First-principles data

crystal	system	theory	remark	result
otherwise H-covered Si(110)	reaction Si3H8(g) → SiH(SiH3)2* + H* (dissociative adsorption) at two bonded surface atoms (bare Si and bare Si), 1.25 nm² cell	r²SCAN+rVV10	not checked against measurements	binding energy before reaction (negative if bound) -0.62 eV; ΔE_rxn from the separated reactants to the product -2.58 eV
SiO₂(101) surface (α-cristobalite) bearing 4.9 OH/nm² as single silanols	reaction O-Si(OEt)3* + H2O → O-Si(OH)(OEt)2* + EtOH (co-reactant's ligand exchange; following O-H* + Si(OEt)4 → O-Si(OEt)3* + EtOH; the grafted Si is bonded to one O of the surface), 1.63 nm² cell	RPBE//r²SCAN+rVV10	not checked against measurements	binding energy before reaction (negative if bound) -0.38 eV; E_rxn (separated products vs. separated reactants) -0.13 eV; energy change from the separated reactants to the separated products, at the energetically preferred site found -0.16 eV; energy change from separated reactants to products still adsorbed on the surface 0.35 eV; product desorption energy -0.48 eV